{"formula": "trigonal AlIn3As2Sb2 (11-20) surface", "sg": "P3m1", "case": "6.6 Å thick", "xc": "HSE06", "calculated E_gap [eV]": 1.3}
{"formula": "cubic Al2AgCo", "sg": "Fm-3m", "xc": "HSE06", "calculated E_gap [eV]": 0.0}
{"formula": "monoclinic KCN (0 1 0) surface", "sg": "Cc", "case": "6.5 Å thick", "xc": "HSE12", "calculated E_gap [eV]": 6.7}
{"formula": "orthorhombic SnGe3 (1 1 0) surface", "sg": "Pmm2", "case": "10.6 Å layer with hydrogen surface passivation", "xc": "HSE12s", "calculated E_gap [eV]": 1.4}
{"formula": "In4ZnCa", "case": "(110)-oriented slab, thickness: approx. 13 Å, indexing: ordered cell, substitution: Mg for outermost Ca", "xc": "HISS", "calculated E_gap [eV]": 0.0}
{"formula": "HfAgZn", "case": "(11-20) film, about 9 Å thick", "xc": "r²SCAN", "calculated E_gap [eV]": 0.0}
{"formula": "tetragonal Zr2HfCN2 (1 1 0) surface", "sg": "I4/mmm", "case": "4.6 Å thick", "xc": "PBEsol", "calculated E_gap [eV]": 0.0}
{"formula": "tetragonal IrLaMgGe2 (1 0 0) surface", "sg": "I-4m2", "case": "10.4 Å thick", "xc": "r²SCAN", "calculated E_gap [eV]": 0.0}
{"formula": "CaIrInGa2Al", "sg": "Pmma", "case": "(001) surface, 7.1 Å film", "xc": "r²SCAN", "calculated E_gap [eV]": 0.0}
{"formula": "AlCu", "sg": "P21/m", "case": "(010) surface, 11.9 Å film", "measured": "bulk AlCu (C2/m): band gap = 0 eV (metallic, no gap)", "xc": "HSE06", "calculated E_gap [eV]": 0.0}
{"formula": "tetragonal InPt8 (1 0 0) surface", "sg": "I4/mmm", "case": "4.2 Å thick", "xc": "r2SCAN+SOC", "calculated E_gap [eV]": 0.0}
{"formula": "rhombohedral SnLa2MgO6", "sg": "R-3", "xc": "HSE12", "calculated E_gap [eV]": 6.6}